| formula | symmetry | system | theory | remark | computed bandgap [eV] |
|---|---|---|---|---|---|
| Mg4SSe2Te | C222, No. 21 | P-4m2 configuration | BLYP | - | 2.2 |
| ruthenium iridium cobalt silicide Ru4IrCoSi2 | P-4m2, No. 115 | lattice parameters set to Fe4IrCoSi2 values | DFT (LDA) | - | 0.0 |
| Pb8S5Se3 | C2/m, No. 12 | C2/m ordering, 38% unlike pairs | DFT-HSE06 | - | 0.8 |
| barium scandium oxide Ba3Sc4O9 | R-3, No. 148 | - | rev-vdW-DF2 | - | 3.6 |
| intermetallic YZnAl | Imm2, No. 44 | - | DFT-r2SCAN | - | 0.0 |
| intermetallic PtNi7 | Cmmm, No. 65 | biaxially strained by +2.4% in the (001) plane | DFT-r2SCAN | - | 0.0 |
| Au2Pd10SeS | I4/mmm, No. 139 | - | DFT-r2SCAN | - | 0.0 |
| MnZr3O8 | R-3m | - | rev-vdW-DF2 | - | 1.2 |
| NaAuS | P63/mmc | - | DFT-HSE06 | - | 0.0 |
| Pt2Zr2Se7Te | P3m1, No. 156 | - | GFN1-xTB (tight binding) | doubtful: so small a gap may close between the k-points | 0.1 |
| ZnHg2S2Se | I4mm, No. 107 | - | OFR2 | - | 0.0 |
| intermetallic LaCdIn2Al4 | P4/mmm, No. 123 | +3% strain applied along the [110] axis | HSE12s | - | 0.0 |
| C2I4O2Pt2 | C2/c | - | optB88-vdW | - | 1.6 |
| intermetallic V2NbGa2 | P4/mbm, No. 127 | -2.4% strain applied along the [110] axis | DFT-HSE06 | - | 0.0 |
| ZrPb2O2Se2 | I4/mmm, No. 139 | +3% strain applied along the [110] axis | DFT-HSE06 | - | 1.8 |
| Cu4HfZrSe6 | Pm | +1.6% uniaxial strain along [010], other dimensions held | vdW-DF-cx | - | 0.5 |